When IrCoPtAl (110) (P4mm, tetragonal) (7.8 Å thick film) is calculated with PBEsol+DMFT, the maximum dynamically screened moment of a d shell in the paramagnetic state is 1.782 μ_B, the maximum short-time (τ = 0) d-shell moment is 1.960 μ_B and the effective mass enhancement is 4.383. We ran HISS on CdHg4ZnS6 (010) (Cm, monoclinic) (12.2 Å thick film) and found that its electron affinity is 4.63 eV. We ran r2SCAN+D3(BJ) on Mg2LaAu4Zn (10-10) (R-3m, rhombohedral) (3.9 Å thick film) and found that its average DOS within approximately ±0.2 eV of the Fermi level is 0.440 states/eV per atom. We ran HISS on Zr3RhNiAuZn3 (P3) and found that its average DOS within approximately ±0.4 eV of the Fermi level is 0.510 states/eV per atom. When a neutral F interstitial in TaSn2SSe5 (Cm) (27-atom cell, from the pure elements) is calculated with N12 (remark: doubtful: it includes the strain energy of another functional's geometry), the formation energy is -2.02 eV. We ran DFT (PBEsol) on a neutral Fe-on-Ga antisite in Cr2FeGaN (P4/mmm, tetragonal) (vs. pure elements, 30 atoms/cell) (remark: doubtful) and found that its formation energy is 0.60 eV. When Rh4ZnGe2 (P4/mmm, tetragonal) is calculated with r2SCAN+rVV10, the average DOS within approximately ±0.4 eV of the Fermi level is 0.338 states/eV per atom. When a neutral vacant B site in SrCo3B2 (P6/mmm, hexagonal) (vs. pure elements, 36 atoms/cell) is calculated with HSE06 hybrid DFT (remark: doubtful: it includes the strain energy of another functional's geometry), the formation energy is 2.72 eV. We ran v2-sregTM on Pb at the In position (site 2 of 3) in CoIn6 (P4/mmm, tetragonal) (1/24 substitution) and found that its average DOS within approximately ±0.4 eV of the Fermi level is 0.631 states/eV per atom. When a neutral In-on-Ga antisite in YIrInGa4 (P4/mmm) (28-atom cell, from the pure elements) is calculated with DFT (PBEsol), the formation energy is 0.48 eV. We ran r2SCAN+rVV10 on CaMgGe (Pnma, orthorhombic) and found that its average volume per atom is 22.9 Å^3/atom. When a 2D sheet of In3Ga5Se4S4 (Pm, monoclinic) (1-layer) is calculated with r2SCAN meta-GGA (remark: doubtful), the IP is 6.13 eV.